DFT results

| crystal | space group | theory | highest phonon frequency [cm-1] | highest longitudinal phonon frequency at gamma [cm-1] | mean phonon frequency [cm-1] | Debye temperature of the mean phonon frequency [K] | widest phonon gap [cm-1] | zero point energy [meV/atom] |
|---|---|---|---|---|---|---|---|---|
| Ac2(CN2)S2 | C2/m | r²SCAN | 2079 | 2079 | 364 | 698 | 720 | 67.6 |